Simulation summary

| Formula | Space group | Theory | Result |
|---|---|---|---|
| La<sub>2</sub>NiRhZn<sub>4</sub> | Amm2 | r2SCAN meta-GGA | ρλ along the worst axis 24.9 ×10⁻¹⁶ Ω m² |
| CaLaRhPt | Amm2 | r2SCAN meta-GGA | ρλ along the worst axis 144 ×10⁻¹⁶ Ω m² |
| Fe<sub>3</sub>SnGe<sub>2</sub> | P6/mmm | r2SCAN meta-GGA | ρλ along the worst axis 42.6 ×10⁻¹⁶ Ω m² |
| HfPd<sub>6</sub>Sb | P4/mmm | r2SCAN meta-GGA | ρλ along the worst axis 28.1 ×10⁻¹⁶ Ω m² |
| Hf<sub>2</sub>Nb<sub>4</sub>C<sub>3</sub>P<sub>3</sub> | C2/c | r2SCAN meta-GGA | ρλ along the worst axis 27.2 ×10⁻¹⁶ Ω m² |
| Ca3Pu2TaN6 | C2/m | r2SCAN meta-GGA | ρλ along the worst axis 111 ×10⁻¹⁶ Ω m²; degree of transport spin polarisation 90 % |
| In<sub>3</sub>Sn | I4/mmm | r2SCAN meta-GGA | ρλ along the worst axis 8.75 ×10⁻¹⁶ Ω m² |
| BaCo<sub>10</sub>As<sub>6</sub> | Pnma | r2SCAN meta-GGA | ρλ along the worst axis 102 ×10⁻¹⁶ Ω m² |
| YSc<sub>2</sub>InC | P4/mmm | r2SCAN meta-GGA | ρλ along the worst axis 469 ×10⁻¹⁶ Ω m² |
| CaPd<sub>2</sub>Al<sub>2</sub> | I4/mmm | r2SCAN meta-GGA | ρλ along the worst axis 21.4 ×10⁻¹⁶ Ω m² |
| TiIrO<sub>4</sub> | Cmmm | r2SCAN meta-GGA | ρλ along the worst axis 18.2 ×10⁻¹⁶ Ω m² |
| Ti3Co4Cu | R-3m | r2SCAN meta-GGA | ρλ along the worst axis 18.5 ×10⁻¹⁶ Ω m² |
| SrPd<sub>2</sub>Bi<sub>3</sub> | C2/m | r2SCAN+rVV10 | ρλ along the worst axis 45.5 ×10⁻¹⁶ Ω m² |
| YbBO<sub>2</sub>(OH) | P2<sub>1</sub>/c | r2SCAN meta-GGA | ρλ along the worst axis 523 ×10⁻¹⁶ Ω m² |
| WNi<sub>2</sub>Rh<sub>6</sub> | C2/m | r2SCAN meta-GGA | ρλ along the worst axis 10.4 ×10⁻¹⁶ Ω m²; degree of transport spin polarisation -6 % |
| Sc<sub>7</sub>In<sub>3</sub>N<sub>2</sub> | Cmmm | r2SCAN meta-GGA | ρλ along the worst axis 39.7 ×10⁻¹⁶ Ω m² |